Simulation summary

HISS run on Ca4AgCuN2(010) slab (Amm2, #38), 3.5 Å thick layer finished: calculated smallest direct gap = 0.613 eV